## amorphous In-Zn-O (In:Zn = 1:3) containing one interstitial N₂ molecule, site next to a void, relaxing at q = 0 to an N₂ molecule with no N–metal bonds, Fermi level at the CBM, referenced to gas-phase N₂
r2SCAN meta-GGA results
remark: a learned potential made the glass; not checked against measurements; without dispersion; one site in one model
formation energy (charge 0): 1.53 eV

## amorphous HfO₂ with 6.7 OH/nm², reaction O-H* + HfCp2Me2 → O-Hf(C5H5)Me2* + CpH (HfCp2Me2 = bis(cyclopentadienyl)dimethylhafnium) at a full inhibitor layer of aniline (bound by aniline + OH* → C6H6N* + H2O; 4.2 per nm²), less one molecule per cell,, surface cell area 1.19 nm², p = 10 Pa
transition-state theory on HSE06-D3(BJ)//r2SCAN+rVV10 results
remark: not checked against measurements; a surface atom is drawn up, over an unknown barrier; an unconfirmed saddle; one patch of a glass that a learned potential made; with estimated vibrations
log10 of the net rate per site in s⁻¹, ignoring competing reactions (150 °C): -27.0
log10 of the net rate per site in s⁻¹, ignoring competing reactions (250 °C): -22.3
log10 of the net rate per site in s⁻¹, ignoring competing reactions (350 °C): -19.1

## C54 TiSi2 (space group Fddd), Ru migration by the vacancy mechanism, path: the lowest for long-range travel along one line, on Ti's site, paired with a vacancy of Ti
DFT (PBEsol) results
remark: a rival form or path lies close; not checked against measurements
lowest principal value of the saddle's elastic dipole less the ground state's orientation average (positive if it expands the crystal): -2.1 eV
middle principal value of the saddle's elastic dipole less the ground state's orientation average (positive if it expands the crystal): 8.8 eV
highest principal value of the saddle's elastic dipole less the ground state's orientation average (positive if it expands the crystal): 18.0 eV

## Al(N(CH3)2)2Cp adsorbed on Al-terminated γ-TiAl(110)
optB88-vdW//rev-vdW-DF2 results
remark: the same calculation in rev-vdW-DF2 missed its lab check on binding energies
harmonic free energy of adsorption at 10 Pa (200 °C): -0.97 eV
harmonic free energy of adsorption at 10 Pa (300 °C): -0.63 eV
harmonic free energy of adsorption at 10 Pa (400 °C): -0.30 eV

## SiO₂/strained-Si₀.₇₅Ge₀.₂₅(001) (in-plane lattice constant of Si), Ge atom (bonded to 2 Si at 2.41 to 2.53 Å and 1 Ge at 2.44 Å; 2.0 Å from the defect's centre; 5.8 Å into the Si0.75Ge0.25 from the interface) at a Si vacancy (charge 0; 4.8 Å into the Si0.75Ge0.25 from the interface) in a stack
HSE06 ΔSCF results
remark: atoms' shifts narrowly missed their lab check; one small model of the interface; the alloy is an ordered stand-in
core-level Ge 2p binding-energy shift (relative to the same atom without the defect): 0.02 eV

## surface reaction H₂O(ads) + F(ads) → HF(ads) + OH(ads) on Ru(0001)
harmonic transition-state theory on optB88-vdW//rev-vdW-DF2 results
remark: the same calculation in rev-vdW-DF2 missed its lab check on barriers
log10 of the backward rate constant in s⁻¹ (300 °C, per site at unit coverages): 12.4

## gaseous TeMe(SiH3), name: methyl(silyl)tellurium
ωB97M-V without VV10//ωB97X-D3(BJ) results
dipole moment: 1.10 D

## PbCdLi₂ (space group Fm-3m), after r2SCAN structural relaxation
r2SCAN+SOC + Boltzmann transport with a constant relaxation time results
remark: the same calculation in r2SCAN missed its lab check on Hall coefficients for a constant mean free path; the mean Hall coefficient's sign depends on the scattering that is assumed
ordinary weak-field Hall coefficient at 295 K (negative if electron-like): -2.19 ×10⁻¹⁰ m³/C